Calculated properties

We ran DFT-r2SCAN on Ba2Sr4TiO8 (I4/mmm, #139) (remark: doubtful) and found that its mh* (harmonic average over directions) is 0.953 m0.
When Mg2ZnN2 (C2/m, #12) is calculated with BEEF-vdW (remark: doubtful), the mh* (harmonic average over directions) is 0.475 m0.
We ran r2SCAN+D3(BJ) on a sheet of GaS (C2/m) (1 layer) (remark: doubtful) and found that its mh* (harmonic average over directions) is 1.073 m0.
We ran DFT-PBEsol on BaPb4Te4S (Immm) and found that its mh* (harmonic average over directions) is 0.233 m0 and its formation energy referenced to the Immm phases of BaPb4Te5 and BaPb4S5 is 9.631 meV atom⁻¹.
When ThNiPb (F-43m, #216) is calculated with DFT-r2SCAN (remark: doubtful), the mh* (harmonic average over directions) is 0.333 m0.
We ran rSCAN on zircon-type scandium vanadate (I4_1/amd, #141) and found that its mh* (harmonic average over directions) is 3.530 m0.
We ran DFT-r2SCAN on Ca3Mg6Sb2PAs3 (P31m, #157) and found that its mh* (harmonic average over directions) is 0.296 m0 and its formation energy referenced to the P3m1 phases of CaMg2PAs and CaMg2SbAs is 3.882 meV atom⁻¹.
We ran DFT (LDA) on Bi2S2Te (R3m) and found that its mh* (harmonic average over directions) is 0.386 m0.
When Ag2Ga2STe3 (C2, #5) is calculated with DFT-r2SCAN, the mh* (harmonic average over directions) is 0.221 m0, the isotropic shear modulus μ (Hill approximation) is 18.00 GPa, the E_VRH is 48.19 GPa, the Poisson's ratio (Voigt–Reuss–Hill average) is 0.338, the longitudinal wave velocity of the polycrystalline aggregate is 3.599 km/s and the vt (polycrystal) is 1.779 km/s.
We ran DFT-r2SCAN on Na4In3RhSe8 (R-3m, #166) (remark: doubtful) and found that its mh* (harmonic average over directions) is 0.949 m0.
When La2PbO5 (Pbam, #55) is calculated with HISS, the mh* (harmonic average over directions) is 1.572 m0, the isotropic shear modulus μ (Hill approximation) is 68.49 GPa, the E_VRH is 179.7 GPa, the maximum zone-centre vibrational frequency of the computational cell is 588.3 cm⁻¹, the Poisson's ratio (Voigt–Reuss–Hill average) is 0.312 and the longitudinal wave velocity of the polycrystalline aggregate is 5.443 km/s.
When InRhF6 (C2/m, #12) is calculated with HSE06+D3 (remark: doubtful), the mh* (harmonic average over directions) is 7.636 m0.
When RbAgI2 (I-4m2, #119) is calculated with DFT-r2SCAN, the mh* (harmonic average over directions) is 0.736 m0.
We ran DFT-PBEsol on InPS2Se2 (C2, #5) and found that its mh* (harmonic average over directions) is 0.639 m0.
When Sc2Se2Te (Immm) is calculated with TM, the mh* (harmonic average over directions) is 0.250 m0.
When GaAl4PAs4 (Cm, #8) is calculated with DFT-PBEsol, the mh* (harmonic average over directions) is 0.229 m0, the isotropic shear modulus μ (Hill approximation) is 41.51 GPa, the E_VRH is 105.0 GPa, the Poisson's ratio (Voigt–Reuss–Hill average) is 0.265 and the Vickers hardness HV from an empirical formula is 6.269 GPa.
When Sc2AsPS8 (P1) is calculated with vdW-DF2, the mh* (harmonic average over directions) is 1.622 m0 and the formation energy referenced to the P-1 phases of ScPS4 and ScAsS4 is 2.742 meV atom⁻¹.
When ZnTaNbN4 (Imma, #74) is calculated with DFT-r2SCAN, the mh* (harmonic average over directions) is 0.275 m0.
When NaIBr2 (P63/mmc) is calculated with DFT (LDA), the mh* (harmonic average over directions) is 1.881 m0.
When an isolated sheet of stannous oxide (Pca2_1, #29) (number of layers: 2) is calculated with rev-vdW-DF2, the mh* (harmonic average over directions) is 2.437 m0.
When CuGaSi2O6 (R3) is calculated with LAK (remark: doubtful), the mh* (harmonic average over directions) is 4.780 m0.
We ran optB88-vdW on an isolated sheet of HfZrS2Se2 (C2/m, #12) (number of layers: 3) and found that its mh* (harmonic average over directions) is 0.219 m0.
When LaBi3In4O12 (Pm) is calculated with DFT-PBEsol (remark: doubtful), the mh* (harmonic average over directions) is 3.035 m0.
When MnAlSi (I4mm, #107) is calculated with vdW-DF-C09 (remark: doubtful), the mh* (harmonic average over directions) is 1.079 m0.